Computed values

We ran r²SCAN on HfTa2Ga (Cmcm) and found that its resistivity times mean free path along worst axis is 24.7 ×10⁻¹⁶ Ω m².
We ran r²SCAN on Ti4WC5 (R-3m) and found that its resistivity times mean free path along worst axis is 21.0 ×10⁻¹⁶ Ω m².
When Rh2MnSi (P4/mmm) is calculated with r²SCAN, the resistivity times mean free path along worst axis is 29.7 ×10⁻¹⁶ Ω m².
We ran r2SCAN+rVV10 on Au₄Sr₂GeSb₃ (No. 115) and found that its resistivity times mean free path along worst axis is 32.0 ×10⁻¹⁶ Ω m².
When NiAgS₂ (No. 166) is calculated with r²SCAN, the resistivity times mean free path along worst axis is 323 ×10⁻¹⁶ Ω m².
When AgPdMg₄La₂ (No. 38) is calculated with r²SCAN, the resistivity times mean free path along worst axis is 32.6 ×10⁻¹⁶ Ω m².
When Ga₄PdNiMg₂ (No. 38) is calculated with r²SCAN, the resistivity times mean free path along worst axis is 17.9 ×10⁻¹⁶ Ω m².
When ZnPd₂NiSc₄ (No. 166) is calculated with r²SCAN, the resistivity times mean free path along worst axis is 10.6 ×10⁻¹⁶ Ω m².